Calculated properties

formula & case & method & result \\
\hline
vapor-phase ligand metathesis of SiHCl3 with SiF4 giving SiCl3F and SiHF3 & - & ωB97X-D3(BJ) & Si-H distance (reacting bond in the first reactant) 1.47 Å; Si-H Mayer bond order (reacting bond in the first reactant) 0.94; Hirshfeld charge on the Si in the first reactant 0.35 e; Si-F distance (reacting bond in the second reactant) 1.57 Å; Si-F Mayer bond order (reacting bond in the second reactant) 1.20; Hirshfeld charge on the Si in the second reactant 0.69 e \\
second transition state in the aqueous oxidation of the Si-H bond of SiH(GeH3)(OH)-H (a cluster model of SiGe) by peracetic acid & 3 further explicit waters, etchant at 1 mol/L, multistep oxidation; at this point: 2 H transfers & B3LYP-D4/C-PCM & Si-H distance (bond to the leaving group) 1.489 Å; magnitude of the imaginary frequency 351 cm-1 \\